{"compound": "cyclo[CCCHCHCH] adsorbed on Al/Sc-terminated Al3Sc(111) precovered with 13.8 Al per nm²", "system": "periodic surface cell of 1.16 square nanometres", "method": "rev-vdW-DF2", "remark": "the surface itself rearranges; an adsorbed state may be short-lived", "closest C(ads)–Al(surf) contact [Å]": 2.00, "largest C-C bond length inside the adsorbate [Å]": 1.46, "C-H bond length of the adsorbed species [Å]": 1.09}
{"compound": "CHNH on Al-terminated Al3Ti(110)", "method": "rev-vdW-DF2", "closest C(ads)–Al(surf) contact [Å]": 1.94, "closest C(ads)–Ti(surf) contact [Å]": 2.44, "closest N(ads)–Al(surf) contact [Å]": 1.89, "closest N(ads)–Ti(surf) contact [Å]": 2.37, "C-H bond length of the adsorbed species [Å]": 1.10, "C-N bond length of the adsorbed species [Å]": 1.38}
{"compound": "CH3CH2C adsorbed on Al-terminated θ-CuAl2(001)", "method": "rev-vdW-DF2", "closest C(ads)–Al(surf) contact [Å]": 2.00, "C–C bond length in the adsorbate [Å]": 1.53, "longest C–H bond in the adsorbed species [Å]": 1.11}
{"compound": "cyclo[C(CH2CH3)CH2CH2CH2CH2] adsorbed on Al/Ni-terminated NiAl(110)", "method": "rev-vdW-DF2", "closest C(ads)–Al(surf) contact [Å]": 2.09, "largest C-C bond length inside the adsorbate [Å]": 1.55}